Calculated properties

r²SCAN gives an O vacancy holding one H in amorphous In-Ga-Zn oxide (In:Ga:Zn = 4:2:3) (17 sampled sites that can trap electrons, Fermi level at the conduction band minimum) (remark: a learned potential made the glass; not checked against measurements) a percentage of sites with q = +1 as the lowest-energy charge state of 100 %.
r²SCAN gives an In atom (with a share of the trapped electrons; neighbours O at 2.12, 2.19, 2.27 and 2.44 Å; nearest metal Zn at 3.04 Å; 2.59 Å from the defect) at interstitial H (charge -1; as a hydroxyl; nearest metals Zn at 2.5 Å, Ga at 2.5 Å, In at 2.6 Å, Zn at 2.6 Å and Zn at 2.9 Å) in amorphous indium gallium zinc oxide with an atomic ratio of In:Ga:Zn = 1:3:6 (remark: not checked against measurements; a learned potential made the glass; metals trap two of the electrons, and in HSE06 such forms are almost never as stable as charge +1; includes a lasting rearrangement of the glass; without the cell's charged background, about 0.2 eV higher per unit of positive charge; with the core hole its sign may differ) an In 1s binding energy shift without final-state effects, relative to the In average in the defect-free film of 0.11 eV and an In 1s BE shift (initial state only, same atom, defective minus pristine) of -0.09 eV.
RPBE on r²SCAN+rVV10 geometries gives the Ru/o-Hf0.5Zr0.5O2/Ru stack in short circuit ((111)-oriented Pca2_1 film, (0001)-oriented metal) (6 cation planes thick, ordered alloy, hcp Ru strained to fit the film, abrupt single-domain model, polarization counted from cubic fluorite, with 1 O added for each outermost cation at its top interface, polarized away from the top interface) (remark: not checked against measurements; includes any change in the interface's reconstruction) an O insertion energy at the stoichiometric interface (μO from O2 at 0 K, no correction applied) of -1.81 eV per O added.
transition-state theory on r²SCAN+rVV10 predicts that the reaction MoO2Cl2 → MoO2Cl* + Cl* at a full inhibitor layer of trichloro(propyl)silane (bound by Si(nPr)Cl3 → SiC3H7* + 3 Cl*; 2.0 per nm²), less one molecule per cell, on Mo (110), bare (1.54 nm² supercell, gas pressure 10 Pa) (remark: not checked against measurements; an unconfirmed saddle; the inhibitors move aside, over an unknown barrier; the reference layer relaxed to a lower form; with estimated vibrations) has an Arrhenius activation energy Ea with the adsorbed state as initial state, T = 400 °C of 0.24 eV, a base-10 logarithm of the Arrhenius A factor for reaction from the adsorbed precursor state in s⁻¹ at 400 °C of 13.2, a log10 of the first-order rate constant for reaction of the adsorbed species, in s⁻¹, at 400 °C of 11.4, a decadic logarithm of the reverse reaction rate constant, k in s⁻¹, at 400 °C of 9.9 and a log10 of forward reaction events per site per second at 400 °C, disregarding the reverse reaction of 4.2.